DFT results

Q: What does PBE0-D3(BJ) give for gaseous Al(C2H5)2(dmap) (dmap: 1-dimethylamino-2-propoxide)?
A: The permanent dipole moment is 4.61 D, the energy of the highest occupied molecular orbital (HOMO) is -6.19 eV, the computed HOMO–LUMO energy gap is 5.80 eV, the zero-point vibration energy is 796.5 kJ mol⁻¹ and the standard-state entropy at 298 K is 527 J/(mol K).

Q: What does PBEsol on HSE06 geometries give for Al on the Si site paired with C on the Si site (Al_{Si}–C_{Si}) in α-quartz silica in P3_221 (charge +1, spin 1, about C1 symmetry, nucleus: Al with 4 O at 1.68 to 1.81 Å, part of the defect, 3.56 Å from the atom with the most spin)?
A: The ²⁷Al C_Q is -10.9 MHz and the ∫(ρ↑ − ρ↓) dV over the atom's Voronoi cell is -0.008 electrons.

Q: What does r2SCAN + Boltzmann transport give for AlRhLi2 in F-43m (remark: this method missed its lab check)?
A: The phonon-limited electron mean free path at 295 K, calculated as ρλ divided by the phonon-limited resistivity is 13.0 nm and the electronic mean free path at 295 K, weighted by contribution to the current is 13.6 nm.

Task: estimate the PBEsol result for a supported Au_6 cluster on bare c-TaN(100) with a distorted substrate (lowest-energy flat-lying configuration) (remark: the thin slab's layers came apart, and that gain counts as binding; a soft, vacancy-free slab, unlike the real crystal).
Answer: shortest Au-Au bond length in the cluster 2.77 angstrom, nearest-neighbor distance to a surface Ta atom 2.61 angstrom, sum of the Bader charges of the cluster atoms -2.46 e, net Hirshfeld spin moment of the cluster 0.0 μ_B and cluster–support adhesion energy, E_adh (gas-phase cluster fixed in the adsorbed geometry as reference, positive for binding) 8.90 eV

Task: estimate the r2SCAN result for an O atom (neighbours Ga at 1.86 Å (which has 4 O), In at 2.11 Å (5 O), In at 2.12 Å (6 O); 3.4 Å from the defect) at an O vacancy holding one H (charge -1; as H on metal; the missing O was bonded to 3 In and 1 Ga; nearest metals Ga at 1.6 Å, In at 2.3 Å, In at 2.6 Å, In at 3.0 Å and In at 3.6 Å) in amorphous indium gallium oxide with an atomic In:Ga ratio of 3:1 (remark: such values missed their lab check; a learned potential made the glass; it may ionize in a larger cell; metals trap two of the electrons, and in HSE06 such forms are almost never as stable as charge +1).
Answer: C_Q(¹⁷O) 4.59 MHz and quadrupolar asymmetry parameter η_Q 0.38

Task: estimate the LAK on r2SCAN geometries result for an O atom (bonded to 1 In and 2 Zn; 3.05 Å from the defect) at an O vacancy (charge +2; the missing O was bonded to 1 In, 1 Ga and 1 Zn; nearest metals Zn at 2.4 Å, In at 2.9 Å, Ga at 3.2 Å, Ga at 3.3 Å and Ga at 3.4 Å) in a-InGaZnO (In:Ga:Zn = 1:3:2) (remark: such values missed their lab check; a learned potential made the glass).
Answer: C_Q(¹⁷O) 3.99 MHz

Task: estimate the HSE06 result for a Ti interstitial (Ti_{i}) in 4H-silicon carbide in P6_3mc (total magnetic moment 0 μB for q = +4 and 1 μB for q = +3) (remark: an unsure charge correction; such values missed their lab check).
Answer: PL band width W(0 K) for electron capture by the +4 state 0.38 eV

Q: What does r2SCAN molecular dynamics give for one impact of a neutral 6.8 eV Xe atom on bare Pt(111) (incident at 30° from the normal, on a line that passes 1.27 Å from Pt at the top and 1.59 Å from Pt at the top, slab at 0 K, depths below the host's highest atom, negative above it) (remark: one trajectory, not a mean)?
A: The instantaneous depth of the bombarding particle 1.3 fs into the trajectory is -4.32 angstrom, the instantaneous depth of the bombarding particle 24 fs into the trajectory is -3.69 angstrom, the instantaneous depth of the bombarding particle 44.4 fs into the trajectory is -3.13 angstrom, the instantaneous depth of the bombarding particle 65 fs into the trajectory is -2.57 angstrom, the instantaneous depth of the bombarding particle 86.9 fs into the trajectory is -2.03 angstrom and the instantaneous depth of the bombarding particle 103.1 fs into the trajectory is -1.76 angstrom.

Task: estimate the r2SCAN+rVV10 result for tetragonal (P42/nmc) HfO2 co-doped with 12.5 at.% Sc and 12.5 at.% Nb (cation basis) (relaxed lattice parameters and positions (zero stress), one Hf24Sc4Nb4O64 SQS, no configurational averaging) (remark: the tetragonal cell is distorted, and is tetragonal only on average).
Answer: volumetric mass density 9.232 g/cm³ and effective polar phonon frequency 212 cm-1

Task: estimate the dielectric-dependent range-separated hybrid r2SCAN result for a vacancy of Se beside a vacancy of Se across the layer in free-standing monolayer SnSe (puckered) (remark: one charge is never the lowest in HSE06 (negative U); such values missed their lab check).
Answer: charge-state transition level (+/0) referenced to the VBM 0.57 eV, charge-state transition level (+/0) under the CBM 1.62 eV and charge-state transition energy E(+1/0) on the absolute vacuum scale -4.51 eV

Task: estimate the r2SCAN result for C on O's site in rutile GeO2 in P42/mnm (neutral).
Answer: distance of the carbon atom from its nominal lattice position 0.04 angstrom

Task: estimate the B2GP-PLYP-D3(BJ)//ωB97X-D3(BJ) result for the gas-phase dissociative ionization e⁻ + CF3CH2OCF2CHF2 → CHF2CF2OCHCF3⁺ + H + 2 e⁻ (parent molecule: 1,1,2,2-tetrafluoroethyl 2,2,2-trifluoroethyl ether) (remark: this method's mean absolute error is over its lab check's limit).
Answer: reaction threshold energy from thermochemistry at 0 K 12.55 eV

Task: estimate the transition-state theory on CCSD(T)//PBE0-D3(BJ) result for the gas-phase reaction AsH2(OEt) → AsH2(OH) + C2H4 (remark: not checked against measurements).
Answer: base-10 logarithm of the high-pressure limiting rate constant (in s⁻¹) at 200 °C -15.5, base-10 logarithm of the high-pressure limiting rate constant (in s⁻¹) at 300 °C -10.3 and base-10 logarithm of the high-pressure limiting rate constant (in s⁻¹) at 400 °C -6.6

Q: What does r2SCAN+rVV10 give for Cu6 supported on H-capped Si(110), with a single H atom per top-layer Si atom (lowest-energy isomer identified, without surface reaction) (remark: this method missed its lab check; a larger cell may hold a lower, longer shape; rests on an intact structure that is metastable against reacting with the surface)?
A: The E_b = [n E_adatom/slab − E_cluster/slab − (n − 1) E_slab]/n is 0.82 eV, the energy to remove one atom from the cluster as an isolated adatom is 1.96 eV, the per-atom energy with the bulk metal as zero is 1.52 eV, the E_b = (E_slab + n E_atom − E_cluster/slab)/n is 2.61 eV, the energy required to break up into separate 4- and 2-atom clusters on the surface is 1.68 eV and the energy required to break up into separate 3- and 3-atom clusters on the surface is 2.60 eV.

Task: estimate the CCSD(T)//ωB97X-D3(BJ) result for the gas-phase dissociative electron attachment e⁻ + SbEt3 → SbEt2⁻ + C2H5 (remark: not checked against measurements).
Answer: reaction threshold energy from thermochemistry at 0 K 1.34 eV

Q: What does r2SCAN give for the intrinsic stacking fault on (111) in gallium phosphide in F-43m (spacing between periodic images d = 44 Å) (remark: not checked against measurements)?
A: The computed band gap reduction is 0.039 eV, the VBM shift relative to the perfect crystal is 0.023 eV and the conduction band minimum relative to that of the pristine bulk is -0.016 eV.

Task: estimate the transition-state theory on rev-vdW-DF2//r2SCAN+rVV10 result for the reaction HfCl4 → HfCl3* + Cl* at a full inhibitor layer of butanethiol (bound by BuSH + OH* → C4H9S* + H2O; 5.2 per nm²) on amorphous InGaZnO4 surface with an OH density of 6.9 nm⁻² (at a gas pressure of 10 Pa, in a 1.16 nm² simulation cell) (remark: not checked against measurements; a surface atom is drawn up, over an unknown barrier; from a constrained structure, not a true saddle; one patch of a glass that a learned potential made; the slab has a lower form; the top may be a constrained point on the way into the layer; with estimated vibrations).
Answer: log10 of the surface reaction rate constant relative to the adsorbed state, k in s⁻¹, T = 250 °C 2.7

Q: What does r2SCAN+rVV10 on rescaled r2SCAN geometries give for H trapped at a vacancy of N in dititanium nitride in P4_2/mnm (H neighboring 6 Ti, incl. N vacancy formation, μ_H from H2(g), μ_N from pure N) (remark: not checked against measurements)?
A: The solution energy E_sol excluding zero-point energy is 3.78 eV and the solution energy with zero-point vibrational energy (ZPVE) evaluated at the r2SCAN level is 3.81 eV.

Q: What does RPBE//rev-vdW-DF2 give for the reaction MoOCl4* + SiH3* → MoOCl3* + SiH3Cl* on Si-terminated hexagonal MoSi2(10-11) (remark: close to its periodic image, so may depend on the cell's size; only an estimate, as no saddle converged; further bonds break past the saddle)?
A: The E_act vs. separately adsorbed reactants is 1.72 eV.

Q: What does r2SCAN+rVV10 give for Cl* on clean Ti(0001) (coverage of 0.84 × 10¹⁴ cm⁻²) (remark: the slab's magnetism is unchecked; the slab's magnetism is probably much exaggerated)?
A: The shortest bond length between an Cl atom of the adsorbate and an Ti atom of the surface is 2.50 angstrom.

Q: What does r2SCAN give for GaAs in F-43m (in compression along [100], other stresses relaxed)?
A: The smallest eigenvalue ρv² of the acoustic tensor under 18% compressive strain is 9.3 GPa.

Q: What does r2SCAN+rVV10 on rescaled rev-vdW-DF2 geometries give for substitutional P at a site 4.6 Å below the W(100) surface (remark: the same calculation in rev-vdW-DF2 missed its lab check on pure metals)?
A: The E_form(P_W) with respect to PH3(g) − 3/2 H2(g) and solid W is 1.82 eV.

Task: estimate the r2SCAN+rVV10 result for a substrate-free ZrO2 film 8 cation layers thick, cut parallel to the (101) plane of the tetragonal P42/nmc crystal (Miller indices referred to a 3.6 × 3.6 × 5.2 Å cell, 4 H2O adsorbed per 45 Å² surface cell on each side) (remark: not checked against measurements).
Answer: mean metal–ligand bond length of surface OH species attached to 3 metal centres 2.37 angstrom, mean net Bader charge of OH bridging 3 cations at the surface -0.72 e, mean surface M–(μ_1-H2O) distance 2.43 angstrom and average Bader charge on surface H2O species coordinated to 1 metal atom -0.02 e

Task: estimate the HISS result for a vacancy on the O sublattice (V_{O}) in C-type yttrium oxide (total magnetic moment 0 μB for q = +2 and 1 μB for q = +1) (remark: the host also self-traps holes; such values missed their lab check).
Answer: vertical transition energy for radiative hole capture, initial charge state +1 2.51 eV and vertical photoionization energy for hole emission from charge state +2 4.71 eV

Q: What does r2SCAN-D4//ωB97X-D3(BJ) give for the gas-phase dissociative ionization e⁻ + TiF3(NH3) → TiF3 + NH3⁺ + 2 e⁻ (remark: not checked against measurements)?
A: The reaction threshold energy from thermochemistry at 0 K is 10.79 eV.

Q: What does ωB97M-V/SMD//B3LYP-D4 with no outer waters give for aqueous-phase [Hf(SO4)(H2O)7]2+ (square antiprismatic, singlet, ligand bound by 1 sulfuryl O; ligand, in any protonation state: sulfate)?
A: The Wiberg bond order from Hf to the ligand's sulfuryl O is 0.67, the smallest Wiberg bond order among the Hf–OH2 bonds is 0.37 and the greatest Hf–O_w Wiberg index among the water ligands is 0.44.

Task: estimate the r2SCAN on r2SCAN+rVV10 geometries result for one triplet O2 molecule in organosilica glass (SiCOH) with Si:CH3 = 3:2 (model composition Si27C18O45H54) (lowest-energy interstitial site of one cell, centre 2.36 Å from the nearest pristine host atom, shortest contact with the host O···H 2.52 Å) (remark: not checked against measurements; the glass is a bond-switching model; the search can miss sites where the gas takes an electron or reacts).
Answer: E_sol (vs. free gas, < 0 if bound) -0.02 eV

Q: What does transition-state theory with Eckart tunneling on PW6B95-D3(BJ)//ωB97X-D3(BJ) give for the gas-phase protolysis Ru(EtCp)(dmpd) + N2H4 → Ru(NH2NH)(dmpd) + EtCpH (EtCpH: 1-ethylcyclopentadiene, dmpd: 2,4-dimethylpentadienyl) (remark: the same calculation in ωB97M-V missed its lab check on rates; part of the path wasn't followed, so the barrier may be higher)?
A: The log10 of the high-pressure-limit rate constant (cm³ molecule⁻¹ s⁻¹) at 100 °C is -38.1, the log10 of the high-pressure-limit rate constant (cm³ molecule⁻¹ s⁻¹) at 200 °C is -33.3, the log10 of the high-pressure-limit rate constant (cm³ molecule⁻¹ s⁻¹) at 300 °C is -30.1 and the log10 of the high-pressure-limit rate constant (cm³ molecule⁻¹ s⁻¹) at 400 °C is -27.9.

Task: estimate the scalar-relativistic PBE0 result for a system of two uncharged Os atoms in free space (lowest electronic state found, head-on collision, vs. center-of-mass energy) (remark: not checked against measurements).
Answer: r_min at 300 eV 0.994 angstrom, r_min at 1000 eV 0.768 angstrom and r_min at 3000 eV 0.583 angstrom

Task: estimate the ωB97M-V//ωB97X-D3(BJ) result for gaseous AlBr2(thf) (name: dibromo(tetrahydrofuran)aluminium) (remark: not checked against measurements).
Answer: adiabatic ionisation energy 5.50 eV

Task: estimate the transition-state theory on r2SCAN+rVV10 result for bis(diethylamino)silane adsorbed on a full inhibitor layer of (dimethylamino)trimethylsilane (bound by SiMe3(NMe2) → SiC5H14N* + ½ H2; 1.9 per nm²), less one molecule per cell, on bare Ru(0001) (1.57 nm² cell, gas at 10 Pa) (remark: not checked against measurements; the inhibitors move aside, over an unknown barrier; with estimated vibrations).
Answer: log10 θ_eq of the intact molecule at 250 °C, neglecting reactions 0.0

Task: estimate the r2SCAN result for the Cu-B pair (Cu on Al's site and interstitial B) in Al in Fm-3m (108-site supercell).
Answer: pair separation r(Cu–B) for the most stable structure identified 3.59 angstrom